With vdW-DF-cx, we obtain for tolbachite (cupric chloride) a computed smallest valence-to-conduction band separation at the same k-point of 0.52 eV.